Calculated properties

scalar-relativistic r²SCAN run on two-atom system of uncharged Co and Hg in free space, positive sign corresponds to δ+ on Hg, lowest electronic state obtained finished: dipole moment (1.4 Å apart) = 0.40 D, dipole moment (1.5 Å apart) = 0.47 D, dipole moment (1.6 Å apart) = 0.29 D, dipole moment (1.8 Å apart) = 0.18 D, dipole moment (2 Å apart) = 0.19 D, dipole moment (2.2 Å apart) = 0.22 D
PBEsol ΔSCF on HSE06 geometries run on orthorhombic Hf0.5Zr0.5O2(100) slab supported on non-crystalline SiO2, Si atom (bonded to 4 O at 1.59 to 1.63 Å; 2.9 Å from the defect's centre; 1.6 Å into the amorphous SiO2 from the interface) at an O vacancy (charge +2; 0.7 Å into the amorphous SiO2 from the interface) in a stack (remark: atoms' shifts narrowly missed their lab check; one small model of the interface; the alloy is an ordered stand-in; atoms move off their sites; the frozen core made Si's shifts 12% too large in test molecules) finished: core-level Si 2p binding-energy shift (relative to the same atom without the defect) = 0.69 eV, initial-state part of the Si 2p shift (relative to the same atom without the defect) = 0.54 eV, final-state (screening) part of the Si 2p shift (relative to the same atom without the defect) = 0.15 eV
RPBE//r²SCAN+rVV10 run on α-cristobalite SiO2(101) surface with 4.9 single silanol groups/nm², reaction O-AlEt2* + NH2 → O-AlEt(CH2CH2)* + NH3 (hydrogen abstraction by a radical; following O-H* + AlEt3 → O-AlEt2* + C2H6; the grafted Al is bonded to one O and one OH of the surface), simulation box cross-sectional area: 1.63 nm2 (remark: not checked against measurements; depends by tenths of an eV on whether the radical is hydrogen-bonded; depends on whether the radical takes a hydrogen bond) finished: activation barrier (from the adsorbed state) = 0.16 eV, transition-state energy (relative to the separated reactants) = -0.16 eV, reverse barrier (from the adsorbed products) = 0.85 eV, overall barrier (largest rise from any state to a later one, desorption included) = 0.46 eV
HSE06 on r²SCAN geometries run on a-InGaO (In:Ga = 2:1), O atom (bonded to 4 In; 3.19 Å from the defect) at an O vacancy holding two H (charge 0; as two H on metals; the missing O was bonded to 4 In; nearest metals In at 2.1 Å, In at 2.2 Å, In at 2.6 Å, In at 2.6 Å and In at 3.5 Å) (remark: such values missed their lab check; a learned potential made the glass) finished: quadrupole coupling C_Q of ¹⁷O = 2.64 MHz
PBE0-D3(BJ)/SMD//B3LYP-D4 run on reaction of H3O⁺(aq) with the ScN model cluster Sc(OH)2(H2O)-NHSc(OH)2(H2O) that hydrolyzes the Sc–N bond, 3 extra explicit H2O, [etchant] = 1 M, hydrolysis pathway (remark: this method missed its lab check; the metal has fewer neighbors than in many solids, so may react far more easily than its film; the metal may hold too few waters; ωB97M-V's barriers on metals are below measured ones; forms with a further bridge, which can be much lower, were left out) finished: Gibbs energy barrier at 25 °C (largest rise from the reactants or any minimum reached first) = 52.3 kJ/mol, log10 of the Eyring rate per bond in s⁻¹ (25 °C, 1 mol/L of etchant) = 3.6
r²SCAN molecular dynamics run on Cl-terminated Si0.5Ge0.5(100)-(2×1) (one Cl per dimer atom), one impact of a neutral 50 eV Ar atom, incident along the normal, aimed at a point 0.1 Å from the middle of the widest gap between the top atoms, on a line that passes 1.85 Å from Ge 1.2 Å below the top and 0.23 Å from Ge 2.5 Å below the top, slab at 0 K (remark: one trajectory, not a mean) finished: closest approach of the projectile to any Cl atom = 2.63 Å, closest approach of the projectile to any Ge atom = 1.35 Å, closest approach of the projectile to any Si atom = 3.17 Å, greatest recoil energy of any of the slab's Si atoms = 1.33 eV, greatest recoil energy of any of the slab's Ge atoms = 34.16 eV, greatest recoil energy of any of the slab's Cl atoms = 0.47 eV
PBE0-D3(BJ)/SMD//B3LYP-D4 run on aqueous oxidation of the Si-H bond of SiH(SiH3)2-H (a cluster model of silicon) by H2O2 with HF, 3 extra explicit H2O, preassociated etchant at 1 mol/L, concerted oxidation (remark: this method missed its lab check) finished: Gibbs energy of the reactant complex relative to the separated reactants (25 °C) = 26.3 kJ/mol, Gibbs energy of the transition state relative to the separated reactants (Si-O forms, H-O forms, Si-H breaks, O-O breaks and 2 H transfers, 25 °C) = 135.3 kJ/mol, Gibbs energy of the product complex relative to the separated reactants (25 °C) = -386.5 kJ/mol
transition-state theory on optB88-vdW//r²SCAN+rVV10 run on clean Cu(111) surface, reaction [C5H7O2]* + Hf(OtBu)4 → OtBu* + [C5H7O2]Hf(OtBu)3* (Hf(OtBu)4 = tetrakis(tert-butoxo)hafnium) at a full inhibitor layer of acetylacetone (enol) (bound by Hacac → C5H7O2* + ½ H2; 2.7 per nm²), at a gas pressure of 10 Pa, in a 1.48 nm² simulation cell (remark: not checked against measurements; from a constrained structure, not a true saddle; with estimated vibrations) finished: log10 of the rate constant of the reaction from the adsorbed state in s⁻¹ (250 °C) = 1.3
transition-state theory on ωB97M-V//r²SCAN+rVV10 run on amorphous Si3N4 with 4.3 NH2 and 4.3 NH per 100 Å² of surface, reaction BuNH2 → C4H10N* + H* (by N-H scission, opening one of the surface's Si-N bonds; BuNH2 = butylamine), at a gas pressure of 10 Pa, in a 1.16 nm² simulation cell (remark: r2SCAN+rVV10 missed its lab check on sticking probabilities; its edge-sharing tetrahedra may be unusually reactive; one patch of a glass that a learned potential made; the slab has a lower form; with estimated vibrations) finished: log10 of the rate constant of the reaction from the adsorbed state in s⁻¹ (250 °C) = -2.9
ωB97M-V/SMD//B3LYP-D4 with no outer waters run on aqueous [Au(OH)3(H2O)], square planar, singlet finished: lowest Wiberg bond order from Au to hydroxide = 0.45, highest Wiberg bond order from Au to hydroxide = 0.57, Wiberg bond order from Au to water = 0.26
r²SCAN+rVV10//rev-vdW-DF2 run on Ru(acac)3 adsorbed on Si-precovered Ru(0001) (12.6 Si/nm²), 1.59 nm² cell, acac: acetylacetonate (remark: the same calculation in rev-vdW-DF2 missed its lab check on clean surfaces; the surface itself rearranges; an adsorbed state may be short-lived; the layer has a lower arrangement that the search missed; the search may have missed a lower arrangement of the layer; it binds differently on the clean surface) finished: change in adsorption energy from the clean surface (positive if weaker) = 2.81 eV
rev-vdW-DF2 run on (-111) facet of monoclinic HfO2 hydroxylated to 2.3 terminal and 2.3 bridging OH sites per nm², band of the antisymmetric Hf-O stretch of O bonded to two Hf (mixed with the skeletal bend at Hf bonded to seven O; one mode per cell) at the reacting site after the step O-H* + Hf(OMe)4 → O-Hf(OMe)3* + MeOH, computational cell 1.3 nm² in area (remark: the product may have lower forms) finished: mean length of the stretching bonds = 1.943 Å
ωB97X-D3(BJ) run on the transition state of the gas-phase reaction Hf(CH3)2Cp2 + SiF(OH)(OSiH3)2 → Hf(OSiF(OSiH3)2)(CH3)2Cp + CpH, singlet path; second reactant: a molecular model of a silanol beside a fluoride; surface modeled: silica finished: Hf-C distance (breaking bond) = 2.60 Å, Hf-C Mayer bond order (breaking bond) = 0.72, H-O distance (breaking bond) = 1.24 Å, H-O Mayer bond order (breaking bond) = 0.35, Hf-O distance (forming bond) = 2.15 Å, Hf-O Mayer bond order (forming bond) = 0.48
transition-state theory on r²SCAN+rVV10 run on pristine TiN(100), reaction [C2F3O2]* + MoCl5 → Cl* + [C2F3O2]MoCl4* at a full inhibitor layer of CF3COOH (bound by CF3COOH → C2O2F3* + ½ H2; 5.6 per nm²), less one molecule per cell,, at a gas pressure of 10 Pa, in a 1.78 nm² simulation cell (remark: not checked against measurements; from a constrained structure, not a true saddle; with estimated vibrations) finished: log10 of the prefactor of the reaction from the adsorbed state in s⁻¹ (400 °C) = 10.8, log10 of the rate constant of the reaction from the adsorbed state in s⁻¹ (400 °C) = -2.4
HSE06 on r²SCAN geometries run on a-InGaZnO4 obtained at a quenching rate of 270 K ps⁻¹, O atom (bonded to 2 In and 1 Ga; 3.69 Å from the defect) at an O vacancy holding two H (charge +2; as one H on metal and a hydroxyl; the missing O was bonded to 2 In and 1 Ga; nearest metals Ga at 1.8 Å, In at 2.4 Å, Zn at 2.9 Å, In at 3.0 Å and In at 3.7 Å) (remark: such values missed their lab check; a learned potential made the glass) finished: quadrupole coupling C_Q of ¹⁷O = 5.89 MHz
r²SCAN+rVV10 run on ZrO2 in the antipolar Pbca structure with a cation-site Ce doping level of 6.25%, Zr30Ce2O64 SQS supercell, one configuration, matched to the polar phase's (111) plane at -2% biaxial strain, own lowest-energy orientation finished: mean Bader charge of Ce = 2.41 e, mean Bader charge of Zr = 2.69 e, mean Bader charge of O = -1.33 e
r²SCAN-D4//ωB97X-D3(BJ) run on dissociative electron attachment to gas-phase BF(NH3) giving B(NH3)⁻ (a weakly bound complex of fragments) + F (remark: not checked against measurements) finished: thermochemical threshold energy at 0 K = 3.50 eV
transition-state theory on rev-vdW-DF2//r²SCAN+rVV10 run on Rh(111) with 1.0 O per nm² on its terrace, etch step *Rh + *O → RhO(g) (the Rh is an adatom, and takes O from the terrace), 0.99 nm² cell (remark: not checked against measurements; its electronic state is in doubt; r2SCAN+rVV10's magnetism here may be an artefact; the products lie above the transition state) finished: log10 of the rate constant of crossing the barrier in s⁻¹ (25 °C) = 7.1, log10 of the rate constant of crossing the barrier in s⁻¹ (250 °C) = 9.6, log10 of the rate constant of crossing the barrier in s⁻¹ (600 °C) = 10.9
LAK on r²SCAN geometries run on amorphous In-Ga-Zn oxide (In:Ga:Zn = 10:1:1), hydroxyl's H at an O vacancy holding two H (charge +2) (remark: such values missed their lab check, which had only other elements; a learned potential made the glass) finished: size of the quadrupole coupling C_Q of ²H (mean over 4 sites) = 0.231 MHz, size of the quadrupole coupling C_Q of ²H (lowest of 4 sites) = 0.121 MHz, size of the quadrupole coupling C_Q of ²H (highest of 4 sites) = 0.301 MHz, scatter (1σ) of the size of the quadrupole coupling C_Q of ²H (over 4 sites) = 0.085 MHz
r²SCAN ΔSCF on r²SCAN+rVV10 geometries run on clean Mo(110) surface, surface Mo atom (bonded to 10 Mo, and to O of the adsorbate; level with the adsorbate-free surface's top heavy atom; one of 2 alike) beside reacted N2O (split into N2 (on Mo) and O (on Mo)), areal coverage of 0.89 per square nanometer (remark: other products may be lower) finished: core-level Mo 3d5/2 binding energy (from the Fermi level, calibrated to one measured line) = 227.83 eV, core-level Mo 3d5/2 binding-energy shift (relative to the substrate's own line) = -0.06 eV, initial-state part of the Mo 3d5/2 shift (relative to the substrate's own line) = 0.03 eV, final-state (screening) part of the Mo 3d5/2 shift (relative to the substrate's own line) = -0.09 eV
DFT (LDA) run on Sc-substituted m-phase Hf0.5Zr0.5O2 (P21/c) with a Sc cation fraction of 6.25% and a compensating O-vacancy fraction of 1.56%, Hf15Zr15Sc2O63 SQS supercell, one configuration, matched to the polar phase's (001) plane at +3% biaxial strain, own lowest-energy orientation (remark: not checked against measurements) finished: mean static permittivity (at fixed strain) = 18.5, static permittivity normal to the film (at fixed strain, with its long axis in the film's plane and its twofold axis in the film's plane) = 20.3, mean optical permittivity = 5.07, lowest principal static permittivity (at fixed strain) = 16.0, middle principal static permittivity (at fixed strain) = 19.2, highest principal static permittivity (at fixed strain) = 20.3
r²SCAN+rVV10 run on (001)-oriented polar orthorhombic ZrO2 (space group Pca2_1) between short-circuited (110)-oriented niobium electrodes, 8 cation layers thick, bcc Nb strained to match the film, single domain with abrupt interfaces, polarization relative to cubic fluorite (remark: the same calculation in HSE06 missed its lab check) finished: electron barrier (interface that the polarization points away from) = 0.98 eV, electron barrier (interface that the polarization points toward) = 0.67 eV, hole barrier (interface that the polarization points away from) = 3.45 eV, hole barrier (interface that the polarization points toward) = 3.76 eV
r²SCAN+rVV10 run on unsupported (100) nanosheet comprising 6 cationic layers of orthorhombic Pbcn-ZrO2, clean surfaces, biaxial strain ε = +3%, indices of the 5.0 × 5.6 × 5.2 Å bulk cell (remark: not checked against measurements; the Pbcn crystal isn't quite a minimum) finished: surface stress along the cell's 5.34 Å edge (positive if tensile) = -4.05 N/m, surface stress perpendicular to the cell's 5.34 Å edge (positive if tensile) = -1.07 N/m, magnitude of the shear surface stress along the cell's 5.34 Å edge = 0.00 N/m
r²SCAN + Boltzmann transport with a constant relaxation time run on hexagonal dinickel germanide (#194), r2SCAN-relaxed structure (remark: this method missed its lab check on Hall coefficients for a constant mean free path; the lattice has imaginary phonons at 295 K in one or more functionals) finished: ordinary weak-field Hall coefficient at 295 K (negative if electron-like) (field along a) = 0.352 ×10⁻¹⁰ m³/C, ordinary weak-field Hall coefficient at 295 K (negative if electron-like) (field along c) = 1.85 ×10⁻¹⁰ m³/C, ordinary weak-field Hall coefficient at 295 K (negative if electron-like) (averaged over directions) = 0.850 ×10⁻¹⁰ m³/C